Compound, Case, Functional, Remark, Result
clean monoclinic HfO₂(001), "ordered monolayer of the thiol C10H5F17S (R-SH → RS* + H*, R = 1H,1H,2H,2H-perfluorodecyl, H* on a surface anion)", rev-vdW-DF2, "not checked against measurements; a small difference, which magnifies errors", "reaction energy per added molecule (on going from 1.90 to 2.53 per nm², negative if favourable) -2.0 eV; reaction energy per added molecule (on going from 2.53 to 3.79 per nm², negative if favourable) -1.9 eV"
a-Al₂O₃ (7.2 OH/nm²), "inhibitor layer of pyrrole (bound by pyrrole + OH* → C4H4N* + H2O), 1.11 nm² cell", HSE06-D3(BJ)//r2SCAN+rVV10, r2SCAN+rVV10 missed its lab check on layers' densities and losses; one patch of a glass that a learned potential made; sensitive to the site; the slab has a lower form; this layer may not form, reaction energy per added molecule (from 0 to 0.9 per nm²) -0.05 eV; reaction energy per added molecule (from 0.9 to 1.8 per nm²) 0.07 eV; reaction energy per added molecule (from 1.8 to 2.7 per nm²) 0.12 eV; reaction energy per added molecule (from 2.7 to 3.6 per nm²) 0.81 eV
a-SiO₂ (4.1 OH/nm²), "inhibitor layer of acetic acid (bound by AcOH + OH* → C2H3O2* + H2O), 1.45 nm² cell", rev-vdW-DF2//r2SCAN+rVV10, r2SCAN+rVV10 missed its lab check on layers' densities and losses; one patch of a glass that a learned potential made; the slab has a lower form, reaction energy per added molecule (from 0 to 0.7 per nm²) -0.14 eV; reaction energy per added molecule (from 0.7 to 1.4 per nm²) 0.25 eV; reaction energy per added molecule (from 1.4 to 2.1 per nm²) 0.05 eV; reaction energy per added molecule (from 2.1 to 2.8 per nm²) 0.24 eV; reaction energy per added molecule (from 2.8 to 3.4 per nm²) 0.18 eV; reaction energy per added molecule (from 3.4 to 4.1 per nm²) 0.62 eV
bare Cu(111) surface, "ordered monolayer of the sulfonic acid C10H5F17O3S (R-SO3H → RSO3* + ½ H2, R = 1H,1H,2H,2H-perfluorodecyl)", rev-vdW-DF2, "not checked against measurements; a small difference, which magnifies errors", "reaction energy per added molecule (on going from 2.60 to 3.04 per nm², negative if favourable) -2.0 eV; reaction energy per added molecule (on going from 3.04 to 3.64 per nm², negative if favourable) -2.2 eV"
bare Mo(110) surface, "ordered monolayer of the thiol C12H10S (R-SH → RS* + ½ H2, R = biphenyl-4-yl)", rev-vdW-DF2, "not checked against measurements; a small difference, which magnifies errors", "reaction energy per added molecule (on going from 3.58 to 4.09 per nm², negative if favourable) -2.3 eV; reaction energy per added molecule (on going from 4.09 to 4.77 per nm², negative if favourable) -3.7 eV"
clean W(110) surface, "inhibitor layer of pentanenitrile (bound by BuCN → C5H8N* + ½ H2), 1.48 nm² cell", r2SCAN+rVV10, this method missed its lab check on layers' densities and losses, reaction energy per added molecule (from 0 to 0.7 per nm²) -3.46 eV; reaction energy per added molecule (from 0.7 to 1.3 per nm²) -3.69 eV; reaction energy per added molecule (from 1.3 to 2 per nm²) -3.62 eV; reaction energy per added molecule (from 2 to 2.7 per nm²) -2.41 eV; reaction energy per added molecule (from 2.7 to 3.4 per nm²) -0.72 eV
a-Si₃N₄ slab terminated by NH₂ (4.3 nm⁻²) and NH (4.3 nm⁻²), "inhibitor layer of benzotriazole (bound by benzotriazole + NH2* → C6H4N3* + NH3), 1.16 nm² cell", rev-vdW-DF2//r2SCAN+rVV10, r2SCAN+rVV10 missed its lab check on layers' densities and losses; one patch of a glass that a learned potential made; the slab has a lower form, reaction energy per added molecule (from 0 to 0.9 per nm²) -0.49 eV; reaction energy per added molecule (from 0.9 to 1.7 per nm²) -0.41 eV; reaction energy per added molecule (from 1.7 to 2.6 per nm²) -0.21 eV; reaction energy per added molecule (from 2.6 to 3.4 per nm²) -0.01 eV; reaction energy per added molecule (from 3.4 to 4.3 per nm²) 0.51 eV
bare Ru(0001), "inhibitor layer of 1,3-diisopropylimidazol-2-ylidene (bound by IiPr → C9H15N2* + ½ H2), 1.57 nm² cell", RPBE//r2SCAN+rVV10, r2SCAN+rVV10 missed its lab check on layers' densities and losses; its electronic state is in doubt, reaction energy per added molecule (from 1.9 to 2.5 per nm²) 3.03 eV